DFT results

According to HSE06+D3, H2HgF4 (C2/m) (at p = 6 GPa) has a lowest ω_opt(Γ) (< 0 if imaginary) of 114.1 cm^-1.